First-principles data

r²SCAN+rVV10 predicts that a surface Ga atom (bonded to 3 N, and to N of the adsorbate; level with the adsorbate-free surface's top heavy atom) beside intact adsorbed SiMe3(NMe2) on pristine GaN (10-10) facet (coverage 1.01 per nm²) (remark: at best metastable, as a reacted form is lower) has a shortest Ga-N bond distance of 1.85 Å, a longest Ga–N bond length of 1.96 Å and an interatomic distance of the Ga-N bond (substrate to adsorbate) of 2.11 Å.